Ag on Zn's site next to a vacancy of Zn in wurtzite ZnO (P63mc) (charge -2, spin 1/2, about Cs symmetry, nucleus: Zn with 4 O at 1.89 to 1.99 Å, 3.19 Å from the atom with the most spin, mean of 2 alike) was studied in DD-PBE0 on HSE06 geometries, where its quadrupole coupling eQVzz/h of ⁶⁷Zn equals -11.8 MHz and its net spin on the atom (in its Voronoi cell) equals 0.003 electrons.